The (011) surface of orthorhombic Al2Ni10Y5 [Imm2, orthorhombic] (no spin) was studied in r²SCAN, where its surface energy equals 1.59 J/m².

Within r²SCAN, rhombohedral Ge3LaY3 [R3c, rhombohedral] is found to have a net moment of 0.00 μB per atom.